titanium dioxide (Pbcn, orthorhombic) / HSE06 / heat of formation -3.17 eV atom⁻¹; vs experiment: TiO2 (phase not stated): formation enthalpy = -939.7 kJ/mol (298.15 K)
InAlSb2 (R3m, rhombohedral), temperature: 300 / r2SCAN+rVV10 / κ_L along the highest-κ direction at 300 K (r2SCAN, BTE) 17.93 W/m-K / average lattice thermal conductivity κ_L at 300 K without isotope scattering (Boltzmann transport equation, r2SCAN) 16.54 W/m-K / four-phonon contribution to the total scattering rate of heat-carrying phonons at 300 K (BTE, r2SCAN) 19.5 % / mean free path above which phonons carry half of the heat at 300 K (Boltzmann transport, r²SCAN) 129.9 nm / r2SCAN-BTE κ_l ∥ a at 300 K 17.93 W/m-K / lattice contribution to the thermal conductivity along b at 300 K (Boltzmann transport, r2SCAN meta-GGA) 17.93 W/m-K
U2Fe3Co (R-3m) / r2SCAN / average volume per atom 14.8 Å3/atom
NaZrSe2(100) (I41/amd, tetragonal) / r2SCAN / electron work function 3.17 eV
BaMgMn2O6 (P-31m) / r2SCAN / density ρ 4.57 g/cm3 / ΔE vs. competing phases 42 meV/atom / cohesive energy E_c 5.22 eV atom⁻¹
Y4ZrRu2N(311) (C2/c, monoclinic) / r2SCAN / electron work function 2.84 eV
KSrNi2H6(211) (Fm-3m, cubic) / r2SCAN / surface energy σ 0.65 J m⁻²
PaNb3O10 (P6mm, hexagonal) / HSE06 with spin-orbit coupling where it matters, at 300 K / valence-band DOS effective mass m_d* from HSE06 3.97 mₑ
Cr3SnS8 (R-3m, rhombohedral) / r2SCAN / density ρ 3.69 g/cm3 / ΔE vs. competing phases 138 meV/atom / cohesive energy E_c 3.73 eV atom⁻¹ / DOS(E_F) 0.56 per eV per atom
Zr3TaO3NS4 (P21, monoclinic) / r2SCAN / bulk modulus 151 GPa
Sn3TeSe2 (Pnma, orthorhombic), temperature: 600, bands: hse06, carriers: electrons, doping: 19 / phonons at Γ and the response to a field (r2SCAN+rVV10) / static dielectric constant used in AMSET 32.0 / effective polar phonon frequency in energy units 20 meV
epsilon-iron monosilicide / r2SCAN / heat of formation -0.28 eV atom⁻¹; vs experiment: formation enthalpy = -19 kcal/mol (298 K)
WSi12P6 (R-3, rhombohedral) / r2SCAN / shear modulus G 30 GPa / elastic modulus 79 GPa
CdGa2SiP4 (I-42m, tetragonal), temperature: 300, mass of: Si, mass: 118.7 / Boltzmann equation in PET-MAD, on a structure that the potential relaxed and DFT didn't, with Si's mass set to 118.7 / κ_C/(κ_P + κ_C) at T = 300 K (MLIP-based phonon BTE, mass substitution on one element) 0.24 % / four-phonon scattering fraction for heat-carrying phonons at 300 K (BTE, MLIP, one element's mass changed) 12.0 % / Λ_50 at 300 K (phonon BTE, MLIP, mass of one element changed) 399.8 nm / κ_L along a at 300 K (MLIP + BTE, one element's mass changed) 27.27 W/m-K / BTE-calculated LTC along the b axis at 300 K using a machine-learned force field with one element assigned a different mass 27.27 W/m-K / MLIP-based κ_ph parallel to c at 300 K from the Peierls–Boltzmann equation, with one element assigned a different atomic mass 23.40 W/m-K
Al2GeO5 (C2/c, monoclinic), temperature: 300, mass of: Ge, mass: 27.0 / Boltzmann equation in r2SCAN, with Ge's mass set to 27 / wave-like tunneling fraction of the lattice thermal conductivity at 300 K from the Boltzmann transport equation in r2SCAN with the mass of one element altered 3.95 % / 4-phonon to total scattering rate ratio τ_4ph⁻¹/τ_tot⁻¹ for heat-carrying modes with one element's mass rescaled (phonon BTE, r2SCAN, 300 K) 3.5 % / phonon mean free path at 50% cumulative lattice thermal conductivity at 300 K (BTE, r2SCAN, one element's mass changed) 38.3 nm / lattice thermal conductivity along the a axis at 300 K from the Boltzmann transport equation in r2SCAN with the atomic mass of one element changed 18.67 W/m-K / b-axis lattice thermal conductivity at 300 K (BTE, r2SCAN) with the atomic mass of one element changed 19.35 W/m-K / phonon thermal conductivity in the c direction at 300 K from the BTE with r2SCAN force constants and one element assigned a different mass 18.47 W/m-K
CdInPS (Pmn21) / HSE06 / calculated min. direct gap 1.51 eV / calculated band gap with SOC 1.51 eV / density ρ 4.71 g/cm3 / ΔE vs. competing phases 16 meV/atom
InV7O18 (P1, triclinic) / r2SCAN+U (remark: the magnetic order is undecided) / net spin moment 0.08 μB/atom
AgAuZn2 (P4/mmm, tetragonal) / r2SCAN / shear modulus G 24 GPa / elastic modulus 67 GPa
aluminum tantalate (I41md, tetragonal) / r2SCAN / density ρ 7.30 g/cm3 / ΔE vs. competing phases 42 meV/atom / cohesive energy E_c 6.99 eV atom⁻¹; vs experiment: AlTaO4 (alumotantite, Pbcn): density = 7.47 g/cm³
NiAu2GeO4 (P2/m, monoclinic) / r2SCAN+U / heat of formation -1.08 eV atom⁻¹
Sr7Bi2F10 (I4/mmm, tetragonal) / r2SCAN / photon-energy span of the optically clear window above the lowest-lying plasmon mode 1.74 eV / energy width of the hyperbolic regime 1.93 eV / CIE 1976 a,b chroma 69 / lightness index L* 66 / a* (CIE 1976 L*a*b*) 25 / color coordinate b* 65
chalcopyrite BeSnP2, temperature: 300, carriers: electrons, doping: 19 / r2SCAN / calculated band gap with SOC 1.17 eV
Ru4Pd2Ag7Zn2Ge3 (P4/mmm, tetragonal) / PBEsol / net spin moment 0.00 μB/atom
BeAlSiO3N (P63/m, hexagonal) / r2SCAN / bulk modulus 195 GPa
Sr5CaPb2O8 (I-42m, tetragonal), carriers: holes / HSE06 with spin-orbit coupling where it matters, averaged at 300 K, over all directions / average hole effective mass (HSE06) 0.29 mₑ
BaZn2As2 (Pnma, orthorhombic), wavelength: 850, thickness: 1500, diameter: 30, bias: 3, gap: HSE06, bands: hse06 / HSE06, with r2SCAN's spin-orbit correction / calculated absorber energy bandgap (E_g) in the photodiode 0.63 eV
inverse spinel nickel gallate (Imma, orthorhombic) / r2SCAN+U / bulk modulus 212 GPa
CuCdAlTe3 (Cm) / HSE06 / N_v*K* (electrons, HSE06) 0.9 / HSE06 electron effective mass along the lightest direction 0.12 mₑ / HSE06 electron effective mass along the heaviest direction 0.19 mₑ / minimum vertical separation between the two lowest conduction bands near the CBM (HSE06) 0.83 eV / assured electron complexity factor (HSE06) 0.9 / assured HSE06 electron DOS effective mass 0.14 mₑ
silicon carbide (Pnnm, orthorhombic), start: r²SCAN, carriers: holes / G0W0@r2SCAN / G0W0 hole effective mass along the lightest direction 0.81 mₑ / G0W0 hole effective mass along the heaviest direction 1.80 mₑ / assured G0W0 hole DOS effective mass 1.80 mₑ / hole complexity factor (G0W0) 1.9 / assured Fermi surface complexity factor for holes from G0W0 1.9
CsAgSiTe3 (P2221) / r2SCAN / density ρ 5.13 g/cm3 / ΔE vs. competing phases 59 meV/atom / cohesive energy E_c 2.96 eV atom⁻¹
Sc4BiS2 (Cmcm) / the Boltzmann equation for a metal (on r2SCAN's electron-phonon coupling, with PBEsol's spin-orbit correction) / electronic mean free path ℓ at T = 300 K from r²SCAN, with any spin–orbit coupling correction included 4.9 nm / phonon contribution to the electrical resistivity at 300 K at the r2SCAN level, with any spin-orbit coupling (SOC) correction included 77.89 micro-ohm cm / r2SCAN resistivity of a square wire of width 8 nm at 300 K, including any spin-orbit correction 77.5 micro-ohm cm / Drude scattering time τ at 300 K 14.7 fs / r2SCAN electrical resistivity anisotropy ratio (max/min, including any SOC correction) 1.86 / ρ_ph(300 K) along the best-conducting direction (r2SCAN, SOC-corrected where applicable) 58.97 micro-ohm cm
kesterite Cu2ZnSiTe4, temperature: 900, bands: hse06, carriers: holes, doping: 19 / AMSET without the carriers' screening of phonons (r2SCAN's bands fitted to HSE06's, with spin-orbit coupling) / ratio of POP to total scattering rate for holes in the pristine crystal at T = 900 K 85 % / hole POP scattering rate at 900 K (undoped crystal) 44.3 per ps / AMSET-predicted Seebeck coefficient α at n_h = 10¹⁹ cm⁻³ and T = 900 K 409 uV/K